bare (110) surface of rutile TiO₂, reaction Ti* + TaF5(g) → [1 Ta in Ti's place, with 1 F adsorbed]* + TiF4(g) at a top Ti atom (originally bonded to 5 O), in-plane supercell area: 1.15 nm2 | HSE06-D3(BJ)//r2SCAN+rVV10 (remark: not checked against measurements; sensitive to the slab's thickness) | ΔE_conv -0.84 eV